First-principles data

bimolecular gas-phase abstraction step GeH3 + RhCl3 → GeH3Cl + RhCl2 / ωB97X-D3(BJ) (remark: a ground state's spin is unsure) / transition-state entropy at 298 K and 1 bar (relative to the separated reactants, doublet path, step 1 of 2): -163.8 J/(mol K) / zero-point contribution to the transition-state enthalpy (relative to the separated reactants, doublet path, step 1 of 2): 11.0 kJ/mol
insertion reaction Ta(CH3)3Cl2 + GeH2 → Ta(GeH2CH3)(CH3)2Cl2 in the gas phase / ωB97X-D3(BJ) / transition-state entropy at 298 K and 1 bar (relative to the separated reactants, singlet path): -161.6 J/(mol K) / zero-point contribution to the transition-state enthalpy (relative to the separated reactants, singlet path): 10.5 kJ/mol
the gas-phase ligand exchange Rh(hfac)(CO)2 + AlH(CH3)2 → RhH(CO)2 + Al(hfac)(CH3)2, hfac: hexafluoroacetylacetonate / ωB97X-D3(BJ) / transition-state entropy at 298 K and 1 bar (relative to the separated reactants, singlet path, step 1 of 2): -183.8 J/(mol K) / zero-point contribution to the transition-state enthalpy (relative to the separated reactants, singlet path, step 1 of 2): 4.1 kJ/mol